{"formula": "Na2ThTeO6", "sg": "P42, no. 77", "xc": "r2SCAN", "mass per unit volume [g/cc]": 6.05, "energy above the convex hull of competing phases [meV/atom]": 71, "atomization energy per atom [eV/atom]": 5.02}
{"formula": "RbMn2AlO6 (rubidium manganese aluminum oxide)", "sg": "P-31m, no. 162", "xc": "r2SCAN+rVV10", "volume per atom [Å^3/atom]": 14}
{"formula": "Li3V2O5 (lithium vanadium oxide)", "sg": "P-1, no. 2", "xc": "r2SCAN+U", "remark": "the magnetic order is undecided", "largest local moment [μB]": 1.44, "spontaneous magnetization [T]": 0.14, "ferromagnetic stabilization energy relative to the lowest competing magnetic order [meV per magnetic atom]": -6}
{"formula": "HfTiMoN", "sg": "P4/nmm", "xc": "r2SCAN", "bulk modulus [GPa]": 220}
{"formula": "Li3VO4 (lithium vanadium oxide)", "sg": "I-42m, no. 121", "xc": "r2SCANh", "magnetization M [μ_B/atom]": 0.0}
{"formula": "GdTiVN4 (gadolinium titanium vanadium nitride)", "sg": "Amm2, no. 38", "xc": "r2SCAN", "mass per unit volume [g/cc]": 6.94, "atomization energy per atom [eV/atom]": 6.01, "N(EF) [per eV per atom]": 0.12}
{"formula": "EuTa2O6 (europium tantalum oxide)", "sg": "P-31m, no. 162", "xc": "PBE", "magnetization M [μ_B/atom]": 0.8}
{"formula": "Lu2TiO5 (lutetium titanium oxide)", "sg": "P21/m, no. 11", "xc": "r2SCAN", "heat of formation [eV/atom]": -3.7}